First-principles data

[HISS] Cl on O's site in amorphous Ga-Zn oxide (Ga:Zn = 5:1) (remark: a learned potential made the glass; not checked against measurements): standard deviation over sites of the reaction energy for filling the O vacancy from ½Cl₂ (charge 0 when empty, +1 when filled, Fermi level at the CBM) = 0.70 eV